Calculated properties

PBEsol+D3 gives SnSSe in P3m1 ((0001) plane strained biaxially by +1.6%) a hole mass (harmonic mean over directions) of 0.782 m_e.